Computed values

crystal; system; method; remark; result
(010)-oriented β-Ga2O3 with a hydroxylated surface (terminal OH: 5.8 × 10¹⁴ cm⁻², bridging OH: 5.8 × 10¹⁴ cm⁻²); "surface O atom (bonded to 2 Ga, and to Zr of the adsorbate; 1.7 Å below the adsorbate-free surface's top heavy atom) beside the adsorbed product of the step O-H* + ZrCl4 → O-ZrCl3* + HCl, adsorption density 0.73 nm⁻²"; PBEsol ΔSCF on r2SCAN+rVV10 geometries; "its lab check passed, but had no case like this; the product may have lower forms"; "core-level O 1s binding energy (from the vacuum level of the adsorbate-free surface, calibrated to one measured line) 535.85 eV; core-level O 1s binding-energy shift (relative to the substrate's own line) 0.08 eV"
clean Pt(111) surface; "C atom (in C6H18N3Si; bonded to 3 H and N; C-N 1.48 Å; one of 5 alike) of reacted SiH(NMe2)3 (split into C6H18N3Si (on Pt) and H (on Pt)), adsorption density 0.94 nm⁻²"; r2SCAN ΔSCF on r2SCAN+rVV10 geometries; "not checked against measurements; other products may be lower"; "core-level C 1s binding-energy shift (relative to C bonded to 3 H and N in gaseous SiH(NMe2)3, after adding the adsorbate-free surface's work function) 0.04 eV; initial-state part of the C 1s shift (relative to C bonded to 3 H and N in gaseous SiH(NMe2)3, after adding the adsorbate-free surface's work function) 2.26 eV; final-state (screening) part of the C 1s shift (relative to C bonded to 3 H and N in gaseous SiH(NMe2)3, after adding the adsorbate-free surface's work function) -2.22 eV"
H-free amorphous silicon oxycarbide with 9 at.% C (Si42C10O64 model); reaction Si-O + CH3OH → Si-OCH3 + H-O of one molecule with one Si-O bond, one site selected for low final-state energy, d(Si–O) = 1.68 Å, ∠Si–O–Si = 125°, attacked Si with 3 O and 1 C neighbors, leaving O with 2 Si; rev-vdW-DF2 on r2SCAN+rVV10 geometries; "the same calculation in r2SCAN+rVV10 missed its lab check on reaction energies; the glass is a bond-switching model"; reaction energy (from the free gas and the empty glass, negative if favourable) -1.41 eV
gas-phase dissociation YCp2H → YCpH + Cp; -; B2GP-PLYP-D3(BJ)//ωB97X-D3(BJ); not checked against measurements; bond dissociation energy at 0 K 4.78 eV
the aqueous cleavage of the Ge-Ge bond of GeH3-GeH3 (a cluster model of germanium) by HF with H3O⁺; 3 further explicit waters, etchant at 1 mol/L, its parts already together, direct path with no adduct; ωB97M-V/SMD//B3LYP-D4; "this method missed its lab check; a lower path may exist; ωB97M-V's barriers for Ge and SiGe are far above those from measured etch rates"; "gas-phase electronic part of the Gibbs energy barrier at 25 °C 223.0 kJ/mol; continuum solvation part of the Gibbs energy barrier at 25 °C -97.1 kJ/mol; zero-point part of the Gibbs energy barrier at 25 °C 3.3 kJ/mol; thermal enthalpy part of the Gibbs energy barrier at 25 °C 1.2 kJ/mol; entropic (-TΔS) part of the Gibbs energy barrier at 25 °C 47.0 kJ/mol"
F-covered amorphous SiO2 (4.1 F atoms/nm²); "etch step (*O)2SiF2 + Cl2(g) → (*O)SiClF2 + *OCl (Cl2 breaking the Si-O back bond; once the site has reacted with 1 HF), starting geometry around one Si atom: Si-F bonds of 1.56 and 1.57 Å, Si-O bonds of 1.60 and 1.60 Å, in a cell of 1.45 nm²"; r2SCAN+rVV10; "this method missed its lab check on barriers; a lower path may exist; one patch of a glass that a learned potential made; one site of one small amorphous model; the surface is metastable, as it has a lower form"; "activation barrier (from the adsorbed state) 3.15 eV; transition-state energy (relative to the separated reactants) 2.84 eV; reverse barrier 1.62 eV; overall barrier (largest rise from any state to a later one) 3.15 eV"
amorphous InGaZnO4 (cooled at 3 K/ps); O atom (bonded to 2 In and 2 Ga at 1.89 to 2.25 Å), defect-free, quenched sample 6; r²SCAN; "such values missed their lab check; a learned potential made the glass"; "quadrupole coupling C_Q of ¹⁷O -2.40 MHz; field-gradient asymmetry η 0.88"
bare C54-phase TiSi2(001); Ti atom (bonded to 4 F, and to 2 Si of the surface) of intact adsorbed TiF4, adsorption density 0.64 nm⁻²; PBEsol ΔSCF on r2SCAN+rVV10 geometries; "not checked against measurements; the thin slab distorts; the surface is metastable, as it has a lower form; less sure for a transition metal in a compound"; core-level Ti 2p3/2 binding-energy shift (relative to Ti bonded to 4 F in gaseous TiF4, after adding the adsorbate-free surface's work function) -7.54 eV